DFT results

Within DFT (PBEsol), NaCaBi in F-43m is found to have a B_0 of 26 GPa.

Within DFT (PBEsol), B1 Ca1 Cu1 N1 in P4/nmm, no. 129 is found to have a B_0 of 122 GPa.

Cu1 In1 Y1 in P63/mmc, no. 194 was studied in HSE06 hybrid DFT, where its B_0 equals 71 GPa.

Within SevenNet-0 (machine-learned potential), Be1 Cd1 S4 Zn2 in R3m, no. 160 is found to have a B_0 of 68 GPa.

Within DFT (PBEsol), Li2 Ra1 Se4 Si1 in I-42m, no. 121 is found to have a B_0 of 37 GPa.

Within MACE-MPA-0 (machine-learned potential), Hf1 Ni2 P2 in I4/mmm, no. 139 is found to have a B_0 of 188 GPa.

Li6H5F in C2/m was studied in DFT-LDA, where its B_0 equals 46 GPa.

Rh7In in Fm-3m was studied in PET-OMat-S (machine-learned potential), where its B_0 equals 220 GPa.